DFT results

Task: estimate the r2SCAN+rVV10 result for Rb2TlInTe4 (I-4).
Answer: mass density 5.05 g/cm^3 and decomposition energy ΔE$_{d}$ (compound minus competing phases) 76 meV atom⁻¹

Q: What does DFT-r2SCAN give for potassium lead manganese selenide (K$_{2}$PbMnSe$_{4}$) (No. 121)?
A: The magnetic moment per atom is 0.00 μB per atom.

Task: estimate the DFT-r2SCAN result for ordered Hf$_{0.5}$Zr$_{0.5}$FeH$_{3}$ (No. 38).
Answer: largest local moment 1.16 μ_B, saturation magnetization 0.00 T, absolute value of the spin polarization at E$_{F}$ 0.0 % and energy of the lowest non-ferromagnetic order relative to the ferromagnetic state -55 meV per magnetic atom

Task: estimate the DFT-r2SCAN result for potassium perrhenate (No. 141).
Answer: E$_{form}$ -2.02 eV/atom
In the lab, KReO4 (I41/a) shows a formation enthalpy of -1097 kJ/mol, or -1.8949 eV/atom (298 K).

Q: What does DFT-r2SCAN give for Mn4Al (P21/m)?
A: The mass density is 5.66 g/cm^3, the decomposition energy ΔE$_{d}$ (compound minus competing phases) is 15 meV atom⁻¹, the cohesive energy is 3.43 eV/atom and the electronic DOS g(E$_{F}$) is 0.54 per eV per atom.

Task: estimate the r2SCAN+rVV10 result for ordered Rb$_{1.5}$K$_{0.5}$NaP (No. 164).
Answer: magnetic moment per atom 0.00 μB per atom

Task: estimate the DFT-r2SCAN result for intermetallic LiCoPd$_{2}$ (No. 225).
Answer: largest local moment 2.25 μ_B, saturation magnetization 0.00 T, absolute value of the spin polarization at E$_{F}$ 0.0 % and energy of the lowest non-ferromagnetic order relative to the ferromagnetic state -146 meV per magnetic atom

Task: estimate the DFT-r2SCAN result for YSe2 (P21/c).
Answer: E$_{form}$ -1.81 eV/atom